Calculated properties

BGa4P5 (R3m, rhombohedral), at 9 GPa | DFT-PBEsol | hole conductivity effective mass (directional harmonic mean): 0.240 m₀
OSn (I4/m, tetragonal), +2.4% biaxial strain in the (100) plane | r2SCAN+rVV10 | hole conductivity effective mass (directional harmonic mean): 1.157 m₀ | energy relative to the unstrained structure: 3.128 meV atom⁻¹ | average in-plane normal stress (+ tensile, − compressive): 1.046 GPa
AtCl3Si (Pmn21, orthorhombic) | r2SCAN+D3(BJ) (remark: doubtful) | hole conductivity effective mass (directional harmonic mean): 2.637 m₀
BaHfO6P2 (R-3, rhombohedral) | DFT-PBEsol | hole conductivity effective mass (directional harmonic mean): 0.848 m₀ | G_Hill: 37.32 GPa | E_VRH: 94.64 GPa | c11: 132.9 GPa | c12: 24.06 GPa
P4S9 (P21/c, monoclinic), +2% uniaxial strain along [100] | r2SCAN+D3(BJ) (remark: doubtful) | hole conductivity effective mass (directional harmonic mean): 3.589 m₀
Al4O3Te3 (Cm, monoclinic) | DFT-r2SCAN (remark: doubtful) | hole conductivity effective mass (directional harmonic mean): 1.329 m₀
MnO3Zn (Cmcm, orthorhombic) | DFT-r2SCAN (remark: doubtful) | hole conductivity effective mass (directional harmonic mean): 3.053 m₀
HgNa4P2 (R-3m, rhombohedral), -1.5% uniaxial strain along [0001] | DFT (LDA) | hole conductivity effective mass (directional harmonic mean): 0.650 m₀
C10H10F6BrN2P (C2/m, monoclinic) | r2SCAN+D3(BJ) (remark: doubtful) | hole conductivity effective mass (directional harmonic mean): 2.470 m₀
B2InN3 (P63/m, hexagonal), at 1 GPa | DFT (LDA) | hole conductivity effective mass (directional harmonic mean): 1.582 m₀
I3Y, freestanding sheet | DFT-r2SCAN | hole conductivity effective mass (directional harmonic mean): 0.679 m₀
BeP2 (P21/c, monoclinic), at 5 GPa | DFT-PBEsol | hole conductivity effective mass (directional harmonic mean): 0.391 m₀
C2Cl4N3P (Cmcm), at 1.5 GPa | TASK (remark: doubtful) | hole conductivity effective mass (directional harmonic mean): 1.851 m₀
O6ScY3 (R3, rhombohedral), +1.6% uniaxial strain along [0001], other dimensions held | DFT-PBEsol (remark: doubtful) | hole conductivity effective mass (directional harmonic mean): 2.627 m₀
C51H33Cl3O4S4 (P1, triclinic), at 2 GPa | DFT (LDA) | hole conductivity effective mass (directional harmonic mean): 4.004 m₀
ZnCdHg4Se2Te4 (C2) | DFT-r2SCAN (remark: doubtful) | hole conductivity effective mass (directional harmonic mean): 1.236 m₀
chalcopyrite AgGaS2 (I-42d) | DFT-PBEsol | hole conductivity effective mass (directional harmonic mean): 0.352 m₀ | G_Hill: 21.45 GPa | E_VRH: 58.56 GPa | c11: 93.70 GPa | c12: 64.95 GPa | c13: 62.34 GPa; vs measured: shear modulus 19 GPa, Young's modulus 52 GPa, C11 87.9 GPa (chalcopyrite, Brillouin scattering), C12 58.4 GPa (chalcopyrite, Brillouin scattering), C13 59.2 GPa (chalcopyrite, Brillouin scattering)
C22H18O2 (P-1, triclinic) | DFT (LDA) (remark: doubtful) | hole conductivity effective mass (directional harmonic mean): 3.977 m₀
CO2 (Pnma), at 1 GPa | rev-vdW-DF2 | hole conductivity effective mass (directional harmonic mean): 3.527 m₀
C5H5NO3 (P-1) | optPBE-vdW (remark: doubtful) | hole conductivity effective mass (directional harmonic mean): 5.056 m₀
AgCu3Nb4O12 (P1, triclinic), at 2.5 GPa | DFT-PBEsol (remark: doubtful) | hole conductivity effective mass (directional harmonic mean): 3.037 m₀
Cl6Cs2KMo (Fm-3m, cubic) | DFT-PBEsol | hole conductivity effective mass (directional harmonic mean): 2.903 m₀ | G_Hill: 8.64 GPa | E_VRH: 22.72 GPa | c11: 48.83 GPa | c12: 6.28 GPa | c44: 4.23 GPa
MgSe2Te4Zn5 (P3m1, trigonal) | DFT-PBEsol | hole conductivity effective mass (directional harmonic mean): 0.279 m₀
Ag2Cs2HfS4 (C222, orthorhombic) | DFT (LDA) | hole conductivity effective mass (directional harmonic mean): 0.876 m₀